When an unsupported 1.3-nm-thick nanosheet with (0001) faces, made of tantalum nitride (space group P$\bar{6}$m2) (9 atomic layers, both faces Ta-terminated, with 6.7 O atoms/nm² adsorbed in an ordered layer on the top face, 300 K, current along [1-100]) is calculated with DFT-r2SCAN (remark: not checked against measurements; a slightly lower magnetic state may exist; for the clean film: magnetic here, unlike the bulk, perhaps spuriously; for the clean film: functionals differ widely on its moments; for the clean film: not relaxed again in its lowest spin state; for the clean film: another spin state competes), the ballistic conductance relative to the clean film along the same crystal direction is 1.24.